Calculated properties

With v2-sregTM, we obtain for InAl4P4Sb (Imm2) a directional harmonic mean hole mass ⟨1/m_h*⟩⁻¹ of 0.345 m_e.
Calculations on Sn substituting for Ga in Mg3Ga (Pmmn) (1 in 8) with HLE17 yield an electronic DOS in a window of about ±0.4 eV centered on the Fermi energy of 0.415 states/eV per atom.
With HSE06 hybrid DFT, we obtain for a Bi(Ag) center (site 1 of 2) in Ag3AsS4 (#31) (substituted fraction x = 1/12) a calculated largest energy gap near the Fermi level of 1.861 eV and a calculated HOMO-LUMO gap of 1.861 eV.
With PBEsol+D3, we obtain for B1 InN a calculated HOMO-LUMO gap of 0.000 eV.